Computed values

- K2CoMnS4 [P2/m]: r²SCAN E_form -0.92 eV atom⁻¹
- TaAg3S4 [P-43m]: DD-r²SCANH with spin-orbit coupling energy by which the lowest direct gap exceeds the band gap with the DD-r2SCANH functional 0.49 eV
- Ba4Ta2WMoO12 [I41/amd]: r²SCAN E_form -2.94 eV atom⁻¹
- Ga3Na2H11 [Pm]: r²SCAN mean atomic volume 13.8 Å3/atom
- Pd3RbAs2 [Cmcm]: r²SCAN+rVV10 calculated density 7.12 g/cc, energy above the lowest-energy combination of other phases 58 meV atom⁻¹, cohesive energy of the solid 3.81 eV atom⁻¹, electronic DOS g(EF) 0.63 per eV per atom
- ScNbSe4 [P2/m]: r²SCAN E_form -1.27 eV atom⁻¹
- InMnSc [Imma]: r²SCAN mean atomic volume 20.3 Å3/atom
- VNaN2 [P4/nmm]: r²SCAN+rVV10 bulk elastic modulus 105 GPa
- C4N3Cl7 [Pm]: r²SCAN+D4 energy above the lowest-energy combination of other phases 305 meV atom⁻¹
- NiAs-type CoSe [P63/mmc], double counting: fixed, kelvin: 600: PBEsol+DMFT at 600 K with a fixed double counting, paramagnetic paramagnetic DMFT band gap 0.0 eV, mass enhancement m*/m from DFT+DMFT 2.8, linear specific-heat coefficient γ (DMFT, per f.u.) 15.1 mJ/(mol K²), largest long-time local moment (z component, paramagnetic DMFT) 0.8 μB, largest instantaneous local magnetic moment along one axis from DMFT 1.59 μB
- K2C2 [I41/acd]: r²SCAN calculated density 1.61 g/cc, energy above the lowest-energy combination of other phases 164 meV atom⁻¹, cohesive energy of the solid 4.10 eV atom⁻¹ [expt.: density = 1.62 g/cm³ (X-ray)]
- half-Heusler AlLiSi: r²SCAN G-modulus 61 GPa, modulus of elasticity in tension 141 GPa